We ran HSE06 on Cd₂Cu₂Ba₂S₅ [C2/m] and found that its average bond length from Cu to its 3 closest atoms is 2.305 Å.